Simulation summary

ordered In<sub>0.5</sub>Ga<sub>0.5</sub>Sb (R3m, No. 160)
functional: r²SCAN
calculated band gap: 0.0 eV
lab value: In0.5Ga0.5Sb (alloy, F-43m): band gap 0.34 eV

α-Ga2O3 (R-3c)
functional: HSE06
calculated band gap: 4.6 eV
lab value: band gap 5.1 eV (α, corundum)

CaMgSi<sub>2</sub>Al (I-4m2, No. 119)
functional: MS1
calculated band gap: 0.0 eV

KNaTeBr<sub>6</sub> (P312, No. 149), under uniaxial strain of -0.5% in the [11-20] direction
functional: GGA-PBEsol
calculated band gap: 2.6 eV

HgInAt<sub>4</sub> (I-4, No. 82)
functional: MGGAC
calculated band gap: 0.0 eV

Hg<sub>3</sub>Ga<sub>3</sub>Sb<sub>2</sub>AsTe<sub>3</sub> (Cm, No. 8)
functional: HSE06
calculated band gap: 0.0 eV

ZnIn<sub>2</sub>SSe<sub>3</sub> (P1, No. 1)
functional: r²SCAN
calculated band gap: 1.6 eV

In-Pd compound InPd (P6<sub>3</sub>/mmc, No. 194)
functional: HSE06
calculated band gap: 0.0 eV
lab value: InPd (B2, Pm-3m): band gap 0 eV (a metal, no gap)

Li2TiN2 (P-3m1), +1.2% uniaxial strain along [1-100]
functional: LDA+U
calculated band gap: 1.3 eV

BeCd<sub>5</sub>S<sub>4</sub>Se<sub>2</sub> (Cm, No. 8)
functional: evGW0@PBEsol
calculated band gap: 2.0 eV

AgCu2PS4 (Pmn21)
functional: LDA
calculated band gap: 1.0 eV

BSiAsN<sub>4</sub> (R3, No. 146), keeping the BSiPN<sub>4</sub> lattice
functional: AM05
calculated band gap: 4.4 eV

Ti2V3Ni (R-3m)
functional: r²SCAN
calculated band gap: 0.0 eV

HRhS<sub>2</sub> (Pmn2<sub>1</sub>, No. 31), biaxially strained by -2% in the (010) plane
functional: HSE06+D3
remark: doubtful: the k-points may have missed a band edge, or a crossing of bands
calculated band gap: 1.6 eV

zinc-blende BP (F-43m), +4.5% shear strain between [110] and [001]
functional: r2SCANh
calculated band gap: 1.6 eV
lab value: unstrained BP (F-43m): band gap 2.0 eV (298 K)

Ba2TlIO6 (R3), on the lattice of Sr2TlIO6
functional: evGW0@PBEsol
calculated band gap: 3.2 eV